[rev-vdW-DF2] elementary step RuCl₂(CO)₃* → RuCl(CO)₃* + Cl* on B-covered Ru(0001) with 23.6 preadsorbed B atoms per nm², lateral cell area: 1.02 nm² (remark: the layer has a lower arrangement that the search missed; the saddle has no imaginary mode on a rigid slab; the search may have missed a lower arrangement of the layer; further bonds break past the saddle): Ru-Cl distance in the transition state (breaking bond) = 3.31 Å, net Bader charge on the adsorbate in the transition state = -0.63 e, zero-point correction to the forward barrier = -0.03 eV
[rev-vdW-DF2] reaction Al(CH₃)₂* + RuCl₂(CO)₃* → Al(CH₃)₂Cl* + RuCl(CO)₃* on the Al/Ru-terminated RuAl(110) surface (remark: the saddle is only one stage's, and another may be higher; the barrier may be too low, as DFT didn't follow the whole path; the barrier may be far too high, as the path may not begin at the reactant's lowest pose; DFT didn't follow the whole path): Ru-Cl distance in the transition state (breaking bond) = 3.19 Å, Al-Cl distance in the transition state (forming bond) = 2.20 Å, magnitude of the transition state's imaginary frequency (rigid slab) = 33 cm-1, net Bader charge on the adsorbate in the transition state = -2.39 e, zero-point correction to the forward barrier = -0.04 eV